Calculated properties

compound  symmetry  method  magnetic moment [μ_B/atom]
BaIrO5Rb2  Immm  r²SCAN  0.0